DFT results

m-hafnium oxide, substitutional palladium on the hafnium site (Pd_Hf), charge -3, spin 1/2, about C1 symmetry, nucleus: Hf with 7 O at 2.05 to 2.32 Å, 2.91 Å from the atom with the most spin
functional: HSE
atomic spin population (Voronoi partitioning): -0.004 electrons
d-orbital spin population in the atom's PAW sphere: -0.003 electrons

Si(100)-(2×1), with one Cl on each dimer atom, C atom (in CH4Al; bonded to 3 H and Al) of reacted AlHMe2 (split into CH4AlCl (with Cl from the slab, on Cl) and CH3 (on Si)), coverage 0.85 per nm²
functional: r2SCAN on r2SCAN+rVV10 geometries
remark: other products may be lower
initial-state Bader charge of C (no core hole): -0.70 e
Bader charge of C with the core hole (hole charge included): -1.33 e
increase in the adsorbate's Bader electron population with the core hole (an overestimate of the charge transfer): 0.16

SiO2, recoiling O atom, α-quartz structure, bonded to 2 Si, 180-atom cell at 0 K, kicked about 3° off [10-10], 28° from pointing at a bonded neighbour, on a line that passes 0.8 Å from the Si atom 1.4 Å ahead, one trajectory after a recoil of 35.7 eV
functional: RPBE on r2SCAN geometries
remark: not checked against measurements
total formation energy of the relaxed residual defects: 5.59 eV

a-InGaO (In:Ga = 1:5), Ga atom (neighbours O at 1.82, 1.85, 1.91 and 2.04 Å; nearest metal Ga at 2.98 Å; 4.96 Å from the defect) at an O vacancy holding one H (charge 0; as H on metal; the missing O was bonded to 3 Ga; nearest metals Ga at 1.9 Å, Ga at 1.9 Å, Ga at 2.5 Å, Ga at 3.3 Å and Ga at 3.5 Å)
functional: r²SCAN
remark: not checked against measurements; a learned potential made the glass; this method's Ga and In couplings were 30 to 70% too small in two measured radicals; the isotropic part lacks core polarization; this form is never the stable one in HSE06
Fermi contact term of the ⁶⁹Ga nucleus: 243 MHz
⁶⁹Ga hyperfine tensor eigenvalue closest to zero: 220 MHz
⁶⁹Ga hyperfine principal value (intermediate in magnitude): 222 MHz
principal ⁶⁹Ga HFCC (largest in magnitude): 288 MHz

reaction Ru(dmpd)2* + O* → Ru(dmpd)* + CH3C(CH2)CHC(CH2)(CH3)O* on Ru(10-15) precovered with 5.9 O per nm², 1.69 nm² cell, dmpd: 2,4-dimethylpentadienyl
functional: optB88-vdW//rev-vdW-DF2
remark: the same calculation in rev-vdW-DF2 missed its lab check on clean surfaces' barriers; the layer rearranges into a higher form than its reference, and a lower one may exist; the search may have missed a lower arrangement of the layer; DFT didn't follow the whole path
activation energy Ea (reference: reactants adsorbed separately): 1.30 eV

alpha-Al2O3 (space group R-3c), Ca on Al's site next to Y on Al's site, charge -1, atom: O with 2 Al at 1.79 to 1.90 Å, 1 Y at 2.04 Å and 1 Ca at 2.23 Å, 2.0 Å from the defect
functional: HSE06 ΔSCF on r2SCAN geometries
remark: such values missed their lab check
change in oxygen 1s binding energy from its perfect-crystal value: -1.43 eV

magnesium oxide (MgO), nitrogen–vacancy defect pair (N_O–V_Mg), charge +1, spin 1, about Cs symmetry, nucleus: N with 1 O at 1.30 Å and 1 Mg at 2.17 Å, part of the defect and with the most spin
functional: HSE
¹⁴N isotropic hyperfine coupling constant: 38.2 MHz
dipolar hyperfine coupling T of ¹⁴N (A∥ = A_iso + 2T): -20.4 MHz
e²Qq/h (¹⁴N): 2.50 MHz
quadrupolar asymmetry parameter ηQ: 0.12
atomic spin population (Voronoi partitioning): 1.401 electrons
l = 0 projected spin population in the atom's PAW sphere: 0.044 electrons

zinc oxide (ZnO), substitutional boron on the oxygen site (B_O)
functional: r2SCAN with HSE06 band edges
remark: an unsure finite-size correction
ZPL energy for electron capture by the +5 charge state: 1.61 eV
Franck-Condon shift dFC for capture of an electron by a center of charge +5: 0.71 eV
classical barrier for nonradiative electron capture in the +5 charge state: 0.29 eV

InGaZnO4 (amorphous, low density, 5.24 g/cm³), O atom (bonded to 3 In; 3.69 Å from the defect) at interstitial H (charge +1; as a hydroxyl; nearest metals Zn at 2.5 Å, In at 2.7 Å, Zn at 3.0 Å, Zn at 3.1 Å and Ga at 3.4 Å)
functional: LAK on r2SCAN geometries
remark: such values missed their lab check; a learned potential made the glass; includes a lasting rearrangement of the glass
C_Q (e²qQ/h) of ¹⁷O: 5.43 MHz